First-principles data

compound & symmetry & system & theory & average volume per atom [A^3/atom] \\
\hline
ordered Sn₀.₅Ge₀.₅ & Pmma, orthorhombic & - & PBE+D3 & 29.8 \\
MoGeSi & I4mm & +3% biaxial strain in the (001) plane & PET-OMAD-S (machine-learned potential) & 14.7 \\
RhAl₂ & Fm3̄m, cubic & - & r2SCAN & 16.5 \\
Mg₂Cd₂ZnHgTe₆ & C2, monoclinic & -1% isotropic strain within the (100) plane & r2SCAN & 33.3 \\